Computed values

| compound | symmetry | functional | calculated onset above band gap [eV] | onset of direct absorption at 10 per μm [eV] | direct absorption at 589 nm [per μm] | efficiency of an ideal solar cell 0.5 μm thick by direct absorption [%] |
|---|---|---|---|---|---|---|
| ZrP2Se6 | R3 | r2SCAN+rVV10 shifted to the HSE06 gap | 0.05 | 2.67 | 0.00 | 15.5 |
| CaAgBr₄ | P2₁/c | r2SCAN+rVV10 shifted to the HSE06 gap | 0.06 | 1.28 | 9.3 | 29.0 |
| Ba₄NpS₆ | R3̄c | r2SCAN+rVV10 shifted to the HSE06 gap | 0.22 | 3.69 | 0.00 | 5.3 |
| FrK₂Ga₉ | I4̄m2 | r2SCAN shifted to the HSE06 gap | 0.25 | 0.75 | 68 | 7.4 |
| Cs₅NpS₆ | C2/m | r2SCAN+rVV10 shifted to the HSE06 gap | 0.43 | 2.34 | 0.13 | 14.0 |
| ZnInON | Pca2₁ | r2SCAN shifted to the HSE06 gap | 0.02 | 2.20 | 9.4 | 32.9 |
| Ba₃Ge₄P₆ | P2₁/m | r2SCAN+rVV10 shifted to the HSE06 gap | 0.75 | 2.54 | 4.4 | 14.6 |
| Ca₃CoRhO₆ | P1̄ | r2SCAN+U shifted to the HSE06 gap | 0.03 | 1.73 | 6.7 | 29.4 |
| LaAgTeS | R3̄m | r2SCAN+rVV10 shifted to the HSE06 gap | 0.19 | 2.92 | 0.00 | 9.4 |
| AgBiSnS₃ | P2₁/m | r2SCAN+rVV10 shifted to the HSE06 gap | 0.12 | 2.15 | 9.2 | 26.9 |
| PtAuF₆ | P1̄ | r2SCAN shifted to the HSE06 gap | 0.30 | 3.11 | 0.00 | 6.7 |
| Ti₈O₁₅ | P1 | r2SCAN+U shifted to the HSE06 gap | 0.11 | 1.49 | 8.9 | 28.4 |
| C₆H₈N₂O₂ | P2₁/c | r2SCAN+rVV10 shifted to the HSE06 gap | 0.11 | 3.20 | 0.00 | 2.7 |
| CuPdCl₆ | C2/m | r2SCAN+rVV10 shifted to the HSE06 gap | 0.59 | 2.00 | 20 | 18.8 |
| K₄BeAs₂ | R3̄m | r2SCAN+rVV10 shifted to the HSE06 gap | 0.81 | 2.85 | 0.29 | 12.0 |
| LaAuN | I4/mmm | r2SCAN shifted to the HSE06 gap | 0.24 | 1.21 | 10 | 9.2 |